DFT results

Crystal, Space group, Theory, Result
In4ZnMg2Sr, R-3m, r2SCAN meta-GGA, mean net atomic charge of Sr from Bader analysis 1.35 e; mean net atomic charge of Mg from Bader analysis 1.37 e; mean net atomic charge of Zn from Bader analysis -0.15 e; mean net atomic charge of In from Bader analysis -0.98 e
Al8Ir4V3, Pm-3m, r2SCAN meta-GGA, mean net atomic charge of V from Bader analysis 0.62 e; mean net atomic charge of Ir from Bader analysis -4.25 e; mean net atomic charge of Al from Bader analysis 1.89 e
Ni2Tl2RbF7, I4/mmm, r2SCAN+U, mean net atomic charge of Rb from Bader analysis 0.90 e; mean net atomic charge of Tl from Bader analysis 0.87 e; mean net atomic charge of Ni from Bader analysis 1.49 e; mean net atomic charge of F from Bader analysis -0.80 e
Ga3AuSr, I4mm, r2SCAN meta-GGA, mean net atomic charge of Sr from Bader analysis 1.41 e; mean net atomic charge of Au from Bader analysis -1.23 e; mean net atomic charge of Ga from Bader analysis -0.06 e
SbICl4, P1, r2SCAN+rVV10, mean net atomic charge of Sb from Bader analysis 1.65 e; mean net atomic charge of I from Bader analysis 0.39 e; mean net atomic charge of Cl from Bader analysis -0.51 e
RbC4O2N2H3S (rubidium 2-thiobarbiturate), C2/m, r2SCAN meta-GGA, mean net atomic charge of Rb from Bader analysis 0.88 e; mean net atomic charge of C from Bader analysis 0.84 e; mean net atomic charge of O from Bader analysis -1.29 e; mean net atomic charge of N from Bader analysis -1.34 e; mean net atomic charge of H from Bader analysis 0.38 e; mean net atomic charge of S from Bader analysis -0.13 e
ThH2P2O6, P-3m1, r2SCAN+rVV10, mean net atomic charge of Th from Bader analysis 2.97 e; mean net atomic charge of H from Bader analysis -0.58 e; mean net atomic charge of P from Bader analysis 3.68 e; mean net atomic charge of O from Bader analysis -1.53 e
Al2Rh2La, I4/mmm, r2SCAN meta-GGA, mean net atomic charge of La from Bader analysis 1.56 e; mean net atomic charge of Rh from Bader analysis -2.26 e; mean net atomic charge of Al from Bader analysis 1.48 e
Ag4Zn4In, I4/mmm, r2SCAN meta-GGA, mean net atomic charge of Ag from Bader analysis -0.20 e; mean net atomic charge of Zn from Bader analysis 0.16 e; mean net atomic charge of In from Bader analysis 0.18 e
PdTcZr2, Fm-3m, r2SCAN meta-GGA, mean net atomic charge of Zr from Bader analysis 1.46 e; mean net atomic charge of Tc from Bader analysis -1.53 e; mean net atomic charge of Pd from Bader analysis -1.40 e
CrH2P3O10·2H2O, P2/c, r2SCAN+U+rVV10, mean net atomic charge of Cr from Bader analysis 2.00 e; mean net atomic charge of H from Bader analysis 0.65 e; mean net atomic charge of P from Bader analysis 3.89 e; mean net atomic charge of O from Bader analysis -1.47 e
K2Fe3(P2O7)2·2H2O, P21/c, r2SCAN+U, mean net atomic charge of K from Bader analysis 0.89 e; mean net atomic charge of Fe from Bader analysis 1.56 e; mean net atomic charge of H from Bader analysis 0.63 e; mean net atomic charge of P from Bader analysis 3.86 e; mean net atomic charge of O from Bader analysis -1.53 e
TaSeS, P-3m1, r2SCAN+rVV10, mean net atomic charge of Ta from Bader analysis 1.75 e; mean net atomic charge of Se from Bader analysis -0.79 e; mean net atomic charge of S from Bader analysis -0.96 e
AcNaH2F6, C2/c, r2SCAN meta-GGA, mean net atomic charge of Na from Bader analysis 0.92 e; mean net atomic charge of Ac from Bader analysis 2.51 e; mean net atomic charge of H from Bader analysis 0.74 e; mean net atomic charge of F from Bader analysis -0.82 e
ThKCs2At6, P4/mmm, r2SCAN+rVV10, mean net atomic charge of Cs from Bader analysis 0.87 e; mean net atomic charge of K from Bader analysis 0.77 e; mean net atomic charge of Th from Bader analysis 1.79 e; mean net atomic charge of At from Bader analysis -0.72 e
Ta3Ti, P4/mmm, r2SCAN meta-GGA, mean net atomic charge of Ti from Bader analysis 0.98 e; mean net atomic charge of Ta from Bader analysis -0.33 e
Y2TlNa3O6, C2/m, r2SCAN meta-GGA, mean net atomic charge of Na from Bader analysis 0.87 e; mean net atomic charge of Tl from Bader analysis 1.44 e; mean net atomic charge of Y from Bader analysis 2.17 e; mean net atomic charge of O from Bader analysis -1.40 e
AgSmAs2, P4/nmm, r2SCAN meta-GGA, mean net atomic charge of Sm from Bader analysis 1.65 e; mean net atomic charge of Ag from Bader analysis 0.02 e; mean net atomic charge of As from Bader analysis -0.83 e
Na2LiZnCl5, Cmc21, r2SCAN meta-GGA, mean net atomic charge of Na from Bader analysis 0.90 e; mean net atomic charge of Li from Bader analysis 0.91 e; mean net atomic charge of Zn from Bader analysis 1.17 e; mean net atomic charge of Cl from Bader analysis -0.78 e
C6H8F12N4Ta2, P21/c, r2SCAN+rVV10, mean net atomic charge of Ta from Bader analysis 3.29 e; mean net atomic charge of C from Bader analysis 0.35 e; mean net atomic charge of N from Bader analysis -0.83 e; mean net atomic charge of H from Bader analysis 0.38 e; mean net atomic charge of F from Bader analysis -0.70 e
Ga2MoO10Se2, Pnma, r2SCAN meta-GGA, mean net atomic charge of Ga from Bader analysis 2.05 e; mean net atomic charge of Mo from Bader analysis 2.73 e; mean net atomic charge of Se from Bader analysis 2.17 e; mean net atomic charge of O from Bader analysis -1.12 e
C8H14CuN4O6, P21, r2SCAN+rVV10, mean net atomic charge of Cu from Bader analysis 1.17 e; mean net atomic charge of C from Bader analysis 0.89 e; mean net atomic charge of O from Bader analysis -1.26 e; mean net atomic charge of N from Bader analysis -1.24 e; mean net atomic charge of H from Bader analysis 0.30 e
Ba8P4OF2, I4/mmm, r2SCAN+rVV10, mean net atomic charge of Ba from Bader analysis 1.38 e; mean net atomic charge of P from Bader analysis -1.95 e; mean net atomic charge of O from Bader analysis -1.47 e; mean net atomic charge of F from Bader analysis -0.88 e
HoPdGe, Pmmn, r2SCAN meta-GGA, mean net atomic charge of Ho from Bader analysis 1.64 e; mean net atomic charge of Pd from Bader analysis -1.01 e; mean net atomic charge of Ge from Bader analysis -0.63 e
InAgPdMg, F-43m, r2SCAN meta-GGA, mean net atomic charge of Mg from Bader analysis 1.60 e; mean net atomic charge of Pd from Bader analysis -1.16 e; mean net atomic charge of Ag from Bader analysis -0.69 e; mean net atomic charge of In from Bader analysis 0.25 e
Ag2MgC2O6, C2/m, r2SCAN meta-GGA, mean net atomic charge of Ag from Bader analysis 0.73 e; mean net atomic charge of Mg from Bader analysis 1.79 e; mean net atomic charge of C from Bader analysis 2.37 e; mean net atomic charge of O from Bader analysis -1.33 e
NpK5F9, Cmc21, r2SCAN+U, mean net atomic charge of K from Bader analysis 0.89 e; mean net atomic charge of Np from Bader analysis 2.82 e; mean net atomic charge of F from Bader analysis -0.81 e
Ag3Ca2Ge2, C2/m, r2SCAN meta-GGA, mean net atomic charge of Ca from Bader analysis 1.39 e; mean net atomic charge of Ag from Bader analysis -0.43 e; mean net atomic charge of Ge from Bader analysis -0.75 e
AlZnAg2Sr, Imm2, r2SCAN meta-GGA, mean net atomic charge of Sr from Bader analysis 1.41 e; mean net atomic charge of Ag from Bader analysis -0.73 e; mean net atomic charge of Zn from Bader analysis -0.52 e; mean net atomic charge of Al from Bader analysis 0.58 e
BaPtS2, Cmcm, r2SCAN+rVV10, mean net atomic charge of Ba from Bader analysis 1.51 e; mean net atomic charge of Pt from Bader analysis 0.16 e; mean net atomic charge of S from Bader analysis -0.84 e
Zr2Si (dizirconium silicide), P-62m, r2SCAN meta-GGA, mean net atomic charge of Zr from Bader analysis 1.03 e; mean net atomic charge of Si from Bader analysis -2.07 e
Sc4Ni2Ir, R-3m, r2SCAN meta-GGA, mean net atomic charge of Sc from Bader analysis 1.46 e; mean net atomic charge of Ni from Bader analysis -1.81 e; mean net atomic charge of Ir from Bader analysis -2.22 e